Computed values

| Crystal | System | Functional | Remark | Result |
|---|---|---|---|---|
| added hydrogen atom in amorphous Pd80Si20 | before zero-point correction, for one supercell, atom in its lowest-energy position 1.78 Å, 1.81 Å, 1.85 Å and 1.87 Å from four nearby Pd atoms | PBEsol on rescaled r2SCAN geometries | the same calculation in r2SCAN missed its lab check on diffusion barriers; a learned potential made the glass | lowest site solution energy per atom referenced to gaseous H2 -0.33 eV |
| added hydrogen atom in amorphous TaN | in one cell, at the most stable site, with nearby atoms Ta 1.86, Ta 1.92, N 2.23 Å away, without zero-point energy | PBEsol on rescaled r2SCAN geometries | not checked against measurements; a learned potential made the glass | lowest site solution energy per atom referenced to gaseous H2 -0.32 eV |
| added hydrogen atom in amorphous Ti42Si8N50 | averaged over structural models, ZPE neglected | RPBE on rescaled r2SCAN geometries | not checked against measurements; the glass itself settled at a site, which makes this unsure; a learned potential made the glass | lowest site solution energy per atom referenced to gaseous H2 -0.40 eV |
| an extra Cl atom in amorphous MoN | mean over cells, without zero-point energy | r2SCAN | not checked against measurements; a site's energy may be too low, if the glass itself settled; a most stable site has a host atom moved to another place, and a lower one may have been missed; the glass itself settled at a site, which makes this unsure; a learned potential made the glass | lowest site solution energy per atom referenced to gaseous Cl2 -0.94 eV |
| added chlorine atom in amorphous TaN | in one cell, at the most stable site, with nearby atoms Ta 2.45, Ta 2.53, N 2.58, N 2.74, Ta 2.75, N 2.76, Ta 2.78 Å away, without zero-point energy | PBEsol on rescaled r2SCAN geometries | not checked against measurements; a learned potential made the glass | lowest site solution energy per atom referenced to gaseous Cl2 -1.17 eV |
| added fluorine atom in amorphous TiSi | before zero-point correction, for one supercell, atom in its lowest-energy position 2.07 Å, 2.12 Å, 2.13 Å and 2.16 Å from four nearby Ti atoms | PBEsol on rescaled r2SCAN geometries | not checked against measurements; a site's energy may be too low, if the glass itself settled; a most stable site has a host atom moved to another place, and a lower one may have been missed; a learned potential made the glass | lowest site solution energy per atom referenced to gaseous F2 -3.12 eV |
| added hydrogen atom in amorphous Ta2N | averaged over structural models, ZPE neglected | PBEsol on rescaled r2SCAN geometries | not checked against measurements; a learned potential made the glass | lowest site solution energy per atom referenced to gaseous H2 -0.70 eV |
| added hydrogen atom in amorphous Ti35Al15N50 | in one cell, at the most stable site, with nearby atoms Al 1.72, Al 1.87, Ti 2.24 Å away, without zero-point energy | r2SCAN | not checked against measurements; a learned potential made the glass | lowest site solution energy per atom referenced to gaseous H2 -0.82 eV |
| an extra H atom in amorphous Pd78Cu6Si16 | in one cell, at the most stable site, with nearby atoms Pd 1.81, Pd 1.81, Pd 1.87, Pd 1.87 Å away, without zero-point energy | RPBE on rescaled r2SCAN geometries | the same calculation in r2SCAN missed its lab check on diffusion barriers; a learned potential made the glass | lowest site solution energy per atom referenced to gaseous H2 -0.07 eV |
| added hydrogen atom in amorphous Ta4N5 | averaged over structural models, ZPE neglected | RPBE on rescaled r2SCAN geometries | not checked against measurements; a learned potential made the glass | lowest site solution energy per atom referenced to gaseous H2 -0.14 eV |
| added chlorine atom in amorphous Ta4N5 | in one cell, at the most stable site, with nearby atoms Ta 2.38, Ta 2.45, Ta 2.48, N 2.68 Å away, without zero-point energy | r2SCAN | not checked against measurements; a most stable site has a host atom moved to another place, and a lower one may have been missed; a learned potential made the glass | lowest site solution energy per atom referenced to gaseous Cl2 -0.95 eV |
| an extra F atom in amorphous Ti37Al27C36 | in one cell, at the most stable site, with nearby atoms Al 1.82, Ti 2.12, Ti 2.16 Å away, without zero-point energy | r2SCAN | not checked against measurements; a cell of the glass isn't fully settled; a learned potential made the glass | lowest site solution energy per atom referenced to gaseous F2 -4.29 eV |